First-principles data

At the r2SCAN+rVV10 level, CrB-type YGe (Cmcm) shows a formation energy of -1.0 eV per atom.